With r²SCAN+rVV10, we obtain for a CoAl(001)/BaTiO₃(001)/CoAl(001) capacitor (P4mm film, Co-terminated electrodes) under short-circuit boundary conditions (16 cation planes thick, ending in TiO2 below and BaO above, CsCl-type CoAl strained to fit the film, abrupt single-domain model, polarized toward the top interface, planes counted from the interface that the polarization points away from) (remark: not checked against measurements) an out-of-plane component of the cation–anion relative polar displacement for cation layer 7 of 0.10 Å, an out-of-plane component of the cation–anion relative polar displacement for cation layer 8 of 0.08 Å, an out-of-plane component of the cation–anion relative polar displacement for cation layer 9 of 0.10 Å, an out-of-plane component of the cation–anion relative polar displacement for cation layer 10 of 0.08 Å, an out-of-plane component of the cation–anion relative polar displacement for cation layer 11 of 0.10 Å and an out-of-plane component of the cation–anion relative polar displacement for cation layer 12 of 0.08 Å.
With r²SCAN+rVV10, we obtain for the short-circuited W(110)/Pca2_1-Hf₀.₅Zr₀.₅O₂(001)/W(110) heterostructure (8 cation planes thick, ordered alloy, bcc W strained to fit the film, abrupt single-domain model, polarization counted from cubic fluorite, with 1/2 O added and 1/2 H added for each outermost cation at its top interface, polarized away from the top interface, planes counted from the interface that the polarization points away from) (remark: not checked against measurements) an out-of-plane component of the cation–anion relative polar displacement for cation layer 7 of 0.31 Å.
Calculations on a shorted capacitor of wurtzite Al0.67Sc0.33N (0001) between V(001) electrodes (8 cation planes thick, ordered alloy with zigzag chains of the rarer cation, bcc V strained to fit the film, single domain, planes counted from the interface that the polarization points away from) with r²SCAN+rVV10 (remark: not checked against measurements; the electrode is strained by up to 5.4%; an interface reacted) yield an out-of-plane component of the cation–anion relative polar displacement for cation layer 7 of 0.47 Å and an out-of-plane component of the cation–anion relative polar displacement for cation layer 8 of -0.32 Å.
With r²SCAN+rVV10, we obtain for a shorted capacitor of tetragonal (P4mm) BaTiO3 (001) between SrO-ended SrRuO3(001) electrodes (17 cation planes thick, ending in TiO2, cubic perovskite SrRuO3 strained to fit the film, abrupt single-domain model, with Al in place of all the outermost cations at its top interface, polarized toward the top interface, reached by spontaneous reversal from the opposite polarity, planes counted from the interface that the polarization points away from) (remark: not checked against measurements) an out-of-plane component of the cation–anion relative polar displacement for cation layer 7 of 0.14 Å, an out-of-plane component of the cation–anion relative polar displacement for cation layer 8 of 0.13 Å, an out-of-plane component of the cation–anion relative polar displacement for cation layer 9 of 0.14 Å, an out-of-plane component of the cation–anion relative polar displacement for cation layer 10 of 0.13 Å, an out-of-plane component of the cation–anion relative polar displacement for cation layer 11 of 0.14 Å and an out-of-plane component of the cation–anion relative polar displacement for cation layer 12 of 0.13 Å.
Calculations on the TiB₂(0001)/w-AlN(0001)/TiB₂(0001) junction in short circuit with Ti termination of both electrodes (8-cation-plane slab, TiB₂ of AlB₂ type strained in plane to fit the ferroelectric, abrupt interfaces, no domain walls, counting from the interface where P points into the film) with r²SCAN+rVV10 (remark: not checked against measurements) yield an out-of-plane component of the cation–anion relative polar displacement for cation layer 7 of 0.62 Å and an out-of-plane component of the cation–anion relative polar displacement for cation layer 8 of 0.64 Å.
With r²SCAN+rVV10, we obtain for a wurtzite-phase AlN(0001) capacitor with IrO₂-terminated SrIrO₃(001) top and bottom electrodes shorted together (8 cation planes thick, cubic perovskite SrIrO3 strained to fit the film, single domain, planes counted from the interface that the polarization points away from) (remark: not checked against measurements; an electrode reconstructed; an interface reacted) an out-of-plane component of the cation–anion relative polar displacement for cation layer 7 of 0.58 Å and an out-of-plane component of the cation–anion relative polar displacement for cation layer 8 of 0.25 Å.
With r²SCAN+rVV10, we obtain for a shorted capacitor of tetragonal (P4mm) KNbO3 (001) between Ag(001) electrodes (16 cation planes thick, ending in NbO2 below and KO above, fcc Ag strained to fit the film, abrupt single-domain model, polarized toward the top interface, reached by spontaneous reversal from the opposite polarity, planes counted from the interface that the polarization points away from) (remark: not checked against measurements) an out-of-plane component of the cation–anion relative polar displacement for cation layer 7 of 0.20 Å, an out-of-plane component of the cation–anion relative polar displacement for cation layer 8 of 0.15 Å, an out-of-plane component of the cation–anion relative polar displacement for cation layer 9 of 0.20 Å, an out-of-plane component of the cation–anion relative polar displacement for cation layer 10 of 0.15 Å, an out-of-plane component of the cation–anion relative polar displacement for cation layer 11 of 0.20 Å and an out-of-plane component of the cation–anion relative polar displacement for cation layer 12 of 0.15 Å.
With r²SCAN+rVV10, we obtain for a shorted capacitor of wurtzite AlN (0001) between V-ended VN(111) electrodes (8 cation planes thick, rock-salt VN strained to fit the film, abrupt single-domain model, planes counted from the interface that the polarization points away from) (remark: not checked against measurements; the electrode is strained by up to 5.6%; an electrode reconstructed) an out-of-plane component of the cation–anion relative polar displacement for cation layer 7 of 0.61 Å and an out-of-plane component of the cation–anion relative polar displacement for cation layer 8 of 0.64 Å.
With r²SCAN+rVV10, we obtain for a w-Al₀.₆₇Sc₀.₃₃N(0001) capacitor (Al(111) electrodes, shorted, V = 0) (fcc aluminum constrained to the film's in-plane cell, ordered alloy 16 cationic layers thick with minority cations along zigzag chains, one domain, sharp interfaces, polarization directed away from the electrode next to the first layer) (remark: not checked against measurements; an electrode reconstructed) an out-of-plane component of the cation–anion relative polar displacement for cation layer 7 of 0.51 Å, an out-of-plane component of the cation–anion relative polar displacement for cation layer 8 of 0.51 Å, an out-of-plane component of the cation–anion relative polar displacement for cation layer 9 of 0.51 Å, an out-of-plane component of the cation–anion relative polar displacement for cation layer 10 of 0.51 Å, an out-of-plane component of the cation–anion relative polar displacement for cation layer 11 of 0.51 Å and an out-of-plane component of the cation–anion relative polar displacement for cation layer 12 of 0.51 Å.
Calculations on a shorted capacitor of tetragonal (P4mm) KNbO3 (001) between TiN(001) electrodes (17 cation planes thick, ending in NbO2, rock-salt TiN strained to fit the film, abrupt single-domain model, planes counted from the interface that the polarization points away from) with r²SCAN+rVV10 (remark: not checked against measurements; the electrode is strained by up to 6.0%) yield an out-of-plane component of the cation–anion relative polar displacement for cation layer 7 of 0.16 Å, an out-of-plane component of the cation–anion relative polar displacement for cation layer 8 of 0.09 Å, an out-of-plane component of the cation–anion relative polar displacement for cation layer 9 of 0.14 Å, an out-of-plane component of the cation–anion relative polar displacement for cation layer 10 of 0.08 Å, an out-of-plane component of the cation–anion relative polar displacement for cation layer 11 of 0.13 Å and an out-of-plane component of the cation–anion relative polar displacement for cation layer 12 of 0.07 Å.
With r²SCAN+rVV10, we obtain for a w-Al₀.₆₇Sc₀.₃₃N(0001) capacitor (Pt(111) electrodes, shorted, V = 0) (8 cation planes thick, ordered alloy with zigzag chains of the rarer cation, fcc Pt strained to fit the film, abrupt single-domain model, with 1/3 N added for each outermost cation at its top interface, polarized away from the top interface, planes counted from the interface that the polarization points away from) (remark: not checked against measurements) an out-of-plane component of the cation–anion relative polar displacement for cation layer 7 of 0.50 Å and an out-of-plane component of the cation–anion relative polar displacement for cation layer 8 of 0.55 Å.
With r²SCAN+rVV10, we obtain for a shorted capacitor of wurtzite AlN (0001) between Mo(111) electrodes (8 cation planes thick, bcc Mo strained to fit the film, abrupt single-domain model, planes counted from the interface that the polarization points away from) (remark: not checked against measurements; an electrode reconstructed) an out-of-plane component of the cation–anion relative polar displacement for cation layer 7 of 0.59 Å and an out-of-plane component of the cation–anion relative polar displacement for cation layer 8 of 0.64 Å.